Computed values

Within r2SCAN+SOC, a (110) slab of Ba4 In1 Mg1 (space group No. 123) (slab thickness = 9.0 Å) is found to have a work function of 2.56 eV.